First-principles data

## CHCHCHCHC(a) → CHCHCHC(a) + CH(a) on the iridium (111) surface
rev-vdW-DF2 results
remark: this method missed its lab check
reaction barrier measured from the adsorbed reactant: 1.13 eV